First-principles data

Task: estimate the r2SCAN result for LiAc3Ru2O9 in P-3m1.
Answer: Ru–O nearest-neighbor distance 1.94 Å, Li–O nearest-neighbor distance 2.03 Å and Ac–O nearest-neighbor distance 2.72 Å